{"formula": "low-density amorphous InGaZnO4 (4.75 g/cm³)", "case": "O atom (neighbours Zn at 1.91 Å (which has 4 O), In at 2.07 Å (4 O), In at 2.20 Å (5 O); 2.87 Å from the defect) at an O vacancy (charge 0; the missing O was bonded to 3 In; nearest metals In at 1.8 Å, In at 1.9 Å, In at 2.3 Å, Ga at 3.2 Å and Zn at 3.6 Å)", "xc": "r2SCAN meta-GGA", "remark": "such values missed their lab check; a learned potential made the glass", "quadrupole coupling C_Q of ¹⁷O [MHz]": 4.74, "field-gradient asymmetry η": 0.63}